DFT (r2SCAN) gives Ti on Al's site in Al3Ti [I4/mmm] (the 2b Al site, D022 structure) an Ω_rel (supercell size: 256 sites) of 2.5 Å3, a nearest defect atom–Ti distance of 2.77 Å and a Bader net charge of the titanium atom forming the defect of 0.70 e.
rev-vdW-DF2 with HSE06 band edges gives substitutional oxygen on the tellurium site (O_Te) in zinc blende ZnTe (Δμ_i = 0 for all elements, relative to the elemental phases) (remark: not checked against measurements) a midgap formation energy of -0.82 eV and a most stable charge state with the Fermi level at midgap of 0.00 e.
RPBE//rev-vdW-DF2 gives the reaction 1/2 [Al(N(CH3)2)3]2(g) + CoCp(CO)2(g) + H2(g) → CoAl(s) + CH3CHCH2(g) + 3 CH3NCH2(g) + C2H4(g) + 2 CO(g) (remark: this method missed its lab check, putting depositions too far uphill) a ZPE-uncorrected reaction energy (electronic energies only) of 3.26 eV, a thermodynamic driving force as ΔG of reaction at 200 °C, each gas at 1 bar of -0.74 eV, a thermodynamic driving force as ΔG of reaction at 300 °C, each gas at 1 bar of -1.52 eV and a thermodynamic driving force as ΔG of reaction at 400 °C, each gas at 1 bar of -2.28 eV.
PBE0-D3(BJ) gives the gas-phase reaction TiCl4(py) → TiCl4 + pyridine (py: pyridine) (remark: not checked against measurements) a bond dissociation enthalpy, ΔH_298 of 63.0 kJ mol⁻¹ and a ΔS of reaction at T = 298 K and p = 1 bar of 155 J/(mol K).
r2SCAN+rVV10 predicts that a surface Co atom (bonded to 9 Co, and to O of the adsorbate; 0.1 Å above the adsorbate-free surface's top heavy atom; one of 3 alike) beside reacted N2O (split into N2 (on Co) and O (on Co)) on pristine Co(0001) (surface concentration Γ = 1.19 nm⁻²) (remark: other products may be lower) has a Co-Co bond length (min) of 2.41 Å, a longest Co–Co bond length of 2.57 Å and a r(Co_surf–O_ads) of 1.85 Å.
DFT (r2SCAN) predicts that oxygen interstitial at the 90° Shockley partial in silicon [Fd3̄m] (Burgers vector 1/6⟨112⟩, line along ⟨110⟩, glide plane (111), core structure: glide set, with the double-period reconstruction, one defect per 15.4 Å of line) (remark: this method missed its lab check; may be wrong, to judge by measurements) has a defect–dislocation binding energy for q = 0, positive for attraction of 1.06 eV.
PBEsol ΔSCF on r2SCAN+rVV10 geometries gives a C atom (in C4H11O3Si; bonded to 2 H, O and C; one of 2 alike) of the adsorbed product of the step O-Si(OEt)3* + H2O → O-Si(OH)(OEt)2* + EtOH (earlier: Si(OEt)4 binds at O-H and loses OEt as EtOH) on (101) surface of α-cristobalite SiO₂ with a single-silanol density of 4.9 nm⁻² (surface concentration Γ = 0.61 nm⁻²) (remark: not checked against measurements; the product may have lower forms) a core-level C 1s binding-energy shift (relative to C bonded to 2 H, O and C in gaseous Si(OEt)4) of 0.12 eV.
DFT (r2SCAN) predicts that interstitial hydrogen in amorphous indium gallium zinc oxide (In:Ga:Zn = 3:1:1) (H bound to a pair of In atoms at distances of 1.83 and 2.29 Å, q = -1, no O closer to H than the one at 2.57 Å) (remark: a learned potential made the glass; this method's wavenumbers just missed their lab check) has a highest H vibrational frequency in the harmonic approximation of 1387 cm-1 and a H Bader charge of -0.45 e.
optB88-vdW//rev-vdW-DF2 gives the surface step CH₃N(CH₂)CH₂O* + O* → CH₃N(CH₂)CHO* + OH* on the (111) face of copper (remark: the same calculation in rev-vdW-DF2 missed its lab check) an activation energy relative to the separately adsorbed reactants of 0.51 eV.
r2SCAN on r2SCAN+rVV10 geometries predicts that the reaction Zn-O + H2O → Zn-OH + H-O of one molecule with one Zn-O bond in amorphous phase of Zn₂SiO₄ (at a representative 2.07 Å Zn–O bond, with the attacked Zn coordinated by 5 O, and the leaving O by 1 Si and 3 Zn at 96°, 117° and 121° to that bond) (remark: the same calculation in r2SCAN+rVV10 missed its lab check on reaction energies; a learned potential made the glass; other bonds change too; the search is unsure in glasses with a metal) has a Δ_rE relative to the infinitely separated molecule and glass, negative if exoergic of 0.43 eV.
RPBE//r2SCAN+rVV10 gives the reaction BH3(g) → BH2* + H* (dissociative adsorption; BH2 goes to the Ge atom and H to the Si atom) at neighbouring atoms of two dimers in one row (bare Si and bare Ge) on clean silicon (001) surface with a 2×1 reconstruction (A = 2.36 nm² per surface cell) (remark: not checked against measurements) an adsorption energy of the reactant before it reacts (negative values mean binding) of -1.63 eV and a product energy referenced to the separated reactants of -0.82 eV.
B2GP-PLYP-D3(BJ)//ωB97X-D3(BJ) gives the gas-phase dissociation RhCp(CNMe) → RhCp + CNMe (CNMe: methyl isocyanide) (remark: not checked against measurements; a ground state's spin is unsure) a BDE(0 K) of 2.03 eV.
HSE06 on r2SCAN geometries predicts that an O atom (bonded to 2 In and 2 Zn; to 1 In and 2 Zn without the defect; 3.07 Å from the defect) at interstitial H (charge -1; as H on metal; nearest metals Zn at 1.6 Å, Zn at 1.7 Å, In at 2.9 Å, In at 3.1 Å and Zn at 3.3 Å) in amorphous In-Ga-Zn-O (In:Ga:Zn = 2:1:3) (remark: such values missed their lab check; a learned potential made the glass; usually not the lowest form at this charge) has a ¹⁷O C_Q of -2.64 MHz.
HSE06 ΔSCF on r2SCAN+rVV10 geometries predicts that a Hf atom (bonded to 4 Cl, and to 3 N of the surface) of intact adsorbed HfCl4 on clean β-Si₃N₄(0001) slab (surface concentration Γ = 0.67 nm⁻²) (remark: not checked against measurements; the surface is metastable, as it has a lower form; partly dissociated, with a bond stretched by over 18%; less sure, as electrons probably drifted into a level that the hole pulls down; less sure for a transition metal in a compound) has an E_B(Hf 4f7/2) − E_B(Hf 4f7/2 of Hf bonded to 4 Cl in gas-phase HfCl₄) of -1.72 eV.
DFT (r2SCAN) predicts that C-site Er in 3C-CSi (remark: the spin is unsure) has an unpaired electron count excluding 4f shells at charge +4 of 1, an unpaired electron count excluding 4f shells at charge +3 of 0.0 and an unpaired electron count excluding 4f shells at charge +2 of 1.
r2SCAN+rVV10//rev-vdW-DF2 predicts that splitting of chemisorbed SiH₃N(CH₃)₂ into adsorbed SiH₂N(CH₃)₂ and a hydrogen adatom on Si-terminated CoSi₂(111) (remark: the same calculation in rev-vdW-DF2 missed its lab check; the saddle is mainly another motion than the bond's breaking) has an E_a from the adsorbed reactant of 0.33 eV and a TS energy vs. gas-phase reactant of -0.82 eV.